cubic Na3PSe4 (I-43m), Te_Se, 1 of 16 replaced | r2SCAN+D3(BJ) | substitution energy: 0.66 eV
antiperovskite Rb3AuO (Pm-3m), Ag substituting for Au, 1 in 7 | hybrid DFT (HSE06) (remark: doubtful: it includes the strain energy of another functional's geometry) | substitution energy: 0.72 eV
Ti2CrIr (P4/mmm), Ag_Ir, 1 of 8 replaced | DFT (PBEsol) | substitution energy: 2.90 eV
pyrochlore iridate Y2Ir2O7, Sb_Ir, 1 of 8 replaced | DFT (PBEsol) (remark: doubtful: two programs disagree under PBEsol) | substitution energy: -1.96 eV
Mo2S2SeTe (P-6m2), I_Se, 1 of 6 replaced | HSE06+D3(BJ) (remark: doubtful: it includes the strain energy of another functional's geometry) | substitution energy: 1.76 eV
Pt4Cu2Al9 (P-1), Ag substituting for Cu, 1 in 4 | r2SCAN+rVV10 | substitution energy: 0.65 eV
CdHgZn2Se4 (Pmm2), In substituting for Hg, 1 in 4 | PBEsol+D3 (remark: doubtful: it includes the strain energy of another functional's geometry) | substitution energy: 0.01 eV
φ-AgIn2 (I4/mcm), Na_In, 1 of 16 replaced | DFT (LDA) (remark: doubtful: it includes the strain energy of another functional's geometry) | substitution energy: -0.22 eV
InGa3Al4As8 (Cm), Se_As (site 5 of 8), 1 of 24 replaced | hybrid DFT (HSE06) (remark: doubtful: it includes the strain energy of another functional's geometry) | substitution energy: 0.77 eV
Zr3TiS8, As_S (next to 1 Ti and 2 Zr) in a sheet, 1 of 24 replaced | DFT (LDA) (remark: doubtful: it includes the strain energy of another functional's geometry) | substitution energy: 2.69 eV
MoN (P6_3/mmc), Sr_Mo (site 1 of 2), 1 of 16 replaced | vdW-DF-cx (remark: doubtful: it includes the strain energy of another functional's geometry) | substitution energy: 1.66 eV
RbH₂SeI (Pmma), K at the Rb position, substituted fraction x = 1/8 | BLYP (remark: doubtful: it includes the strain energy of another functional's geometry) | substitution energy: 0.03 eV
Cu3SbSe4 (P-43m), P_Se, 1 of 16 replaced | PET-MAD-S 1.6 (machine-learned potential) | substitution energy: 0.64 eV
VMoO5 (P4/n), Na_Mo, 1 of 4 replaced | DFT (r2SCAN) (remark: doubtful: it includes the strain energy of another functional's geometry) | substitution energy: 4.51 eV
1T-TiTe2 (P-3m1), Cl_Te, 1 of 18 replaced | r2SCAN+D3(BJ) | substitution energy: -1.17 eV
Sc6RuTe2 (P31m), Mo substituting for Sc (11-fold site), 1 in 18 | r2SCAN+SOC (remark: doubtful: it includes the strain energy of another functional's geometry) | substitution energy: 2.15 eV